Calculated properties

Formula, Symmetry, Method, Energy separation between the two highest valence bands [eV]
Sc3Cu3Bi4, "I-43d, No. 220", r²SCAN, 0.00
CsKSnF4, "I4mm, No. 107", r²SCAN+rVV10, 1.49
Ba3(BO3)Br3, P-1, r²SCAN+rVV10, 0.09
Cs2SnTeS2, C2/m, r²SCAN+rVV10, 0.22
K9Y3Si12O32F2, P-1, r²SCAN, 0.00
SnS, "P3m1, No. 156", r²SCAN+rVV10, 1.97
CaCdPH, "P63mc, No. 186", r²SCAN, 0.18
Cs3Pb2I2Br5, "I4/mmm, No. 139", r²SCAN+rVV10, 0.28
SrCa5Sb4, C2/m, r²SCAN+rVV10, 0.73
C20H14ClNO2, "P-1, No. 2", r²SCAN+rVV10, 0.21
Sr2InAlO5, Cmc21, r²SCAN, 0.00
Ca2NCl, "R-3m, No. 166", r²SCAN, 0.00